Ti3TaNb2Ru6 (P-3m1), neutral Ru vacancy (next to 4 Nb and 4 Ti), 36-atom cell, from the pure elements by r²SCAN+SOC → energy of formation 1.18 eV
Cd4Zn3S5Te2 (R3m, no. 160), neutral point defect Te_Zn (site 2 of 3), relative to the pure elements, supercell of 42 atoms by DFT (PBEsol) → energy of formation 2.50 eV
Sr2TiRuO6 (Fm-3m), neutral Sr vacancy, 40-atom cell, from the pure elements by SevenNet-0 (machine-learned potential) → energy of formation 5.35 eV
Ni3AuSb8 (R-3, no. 148), neutral point defect Sb_Ni, relative to the pure elements, supercell of 48 atoms by PET-OMat-S (machine-learned potential) → energy of formation 1.49 eV
Sn2Si3 (Cm), neutral H interstitial, 30-atom cell, Si-rich by hybrid DFT (HSE06) (remark: doubtful: it includes the strain energy of another functional's geometry) → energy of formation 1.38 eV
La2Rh3Ge (R-3m, no. 166), neutral point defect Vac_Rh, relative to the pure elements, supercell of 24 atoms by DFT (r2SCAN) → energy of formation 1.90 eV
SnSi3 (P3m1), neutral Si interstitial, 48-atom cell, Si-rich by hybrid DFT (HSE06) (remark: doubtful: it includes the strain energy of another functional's geometry) → energy of formation 2.71 eV
Ta4Ni3 (Cmmm), neutral Ni-on-Ta antisite (14-fold site), 28-atom cell, Ni-rich by GAM (remark: doubtful: it includes the strain energy of another functional's geometry) → energy of formation -0.33 eV
Ca2MgCu2 (P-3m1, no. 164), neutral point defect Vac_Ca, relative to the pure elements, supercell of 30 atoms by r²SCAN+rVV10 (remark: doubtful) → energy of formation 1.91 eV
ordered MoS0.5Se0.75Te0.75 (P1, no. 1), neutral point defect Vac_Se (site 1 of 3), relative to the pure elements, supercell of 24 atoms by rVV10 (remark: doubtful: it relaxed to a cell whose proportions differ from the given one's by over 8%) → energy of formation 2.78 eV
Zn4SSe2Te (I-4), neutral Se vacancy (site 1 of 2), 32-atom cell, from the pure elements by SCAN+rVV10 (remark: doubtful: it includes the strain energy of another functional's geometry) → energy of formation 4.18 eV
Mo3VS5Se3 (P3m1, no. 156), neutral point defect Se_i, relative to the pure elements, supercell of 36 atoms by SevenNet-0 (machine-learned potential) (remark: doubtful: it includes the strain energy of another functional's geometry) → energy of formation 2.13 eV
CaY8 (I4/mmm), neutral N interstitial, 27-atom cell, Y-rich by hybrid DFT (HSE06) (remark: doubtful: it includes the strain energy of another functional's geometry) → energy of formation -3.30 eV
Ru4Pt3 (I4/mmm), neutral Ru vacancy (site 2 of 2), 35-atom cell, Ru-rich by hybrid DFT (HSE06) (remark: doubtful: it includes the strain energy of another functional's geometry) → energy of formation 2.66 eV
TiTaSn4 (I4/mcm, no. 140), neutral point defect Vac_Ta, relative to the pure elements, supercell of 24 atoms by hybrid DFT (HSE06) (remark: doubtful: it includes the strain energy of another functional's geometry) → energy of formation 1.49 eV
GaAl5As5Sb (P3m1, no. 156), neutral point defect Vac_As (site 2 of 5), relative to the pure elements, supercell of 48 atoms by MACE-MPA-0 (machine-learned potential) → energy of formation 2.79 eV
Mg15Bi (P-6m2), neutral N interstitial, 32-atom cell, Bi-rich by DFT (r2SCAN) → energy of formation -1.94 eV
MgGa2HfO6 (R3, no. 146), neutral point defect Cu_i, relative to the pure elements, supercell of 40 atoms by DFT (r2SCAN) → energy of formation 5.51 eV
Si8C7Ge (Pmm2, no. 25), neutral point defect Vac_C (site 3 of 5), relative to the pure elements, supercell of 32 atoms by r²SCAN+D3(BJ) (remark: doubtful) → energy of formation 2.43 eV
ordered In0.5Al0.5P0.75As0.25 (Fmm2, no. 42), neutral point defect As_In, relative to the pure elements, supercell of 32 atoms by MS1 (remark: doubtful: it includes the strain energy of another functional's geometry) → energy of formation 2.02 eV
Hf2Ga2Al (P4/mbm, no. 127), neutral point defect Vac_Al, relative to the pure elements, supercell of 40 atoms by TM (remark: doubtful: it includes the strain energy of another functional's geometry) → energy of formation 2.26 eV
VWMoMn (F-43m), neutral W-on-Mn antisite, 32-atom cell, from the pure elements by PET-OMat-S (machine-learned potential) → energy of formation 0.22 eV
Nb3Ru4Cu (I4/mmm, no. 139), neutral point defect Cu_Nb (14-fold site), relative to the pure elements, supercell of 32 atoms by hybrid DFT (HSE06) (remark: doubtful: it includes the strain energy of another functional's geometry) → energy of formation 1.88 eV
Ba3Sc2BiO9 (P-3m1, no. 164), neutral point defect Sc_Ba (site 1 of 2), relative to the pure elements, supercell of 30 atoms by optB88-vdW (remark: doubtful: it includes the strain energy of another functional's geometry) → energy of formation -1.79 eV